Computed values

Zn2Mg2CsAs3 (Pmmm)
functional: DFT (PBEsol)
remark: doubtful
static dielectric constant ε0: 23

CaGeO3 perovskite (Pnma), biaxial ε∥ = -1.5%, (100) plane
functional: r2SCAN+D3(BJ)
static dielectric constant ε0: 16
measured: CaGeO3 (perovskite, Pnma): static permittivity 25 (approximate, decompressed high-pressure phase, infrared reflectivity)

Pb2ScLiO6 (R3), under uniaxial strain of +1.6% in the [11-20] direction, other dimensions fixed
functional: r2SCAN meta-GGA
static dielectric constant ε0: 19

GeSe2O6 (P21/c), +0.5% biaxial strain in the (100) plane
functional: DFT (PBEsol)
static dielectric constant ε0: 8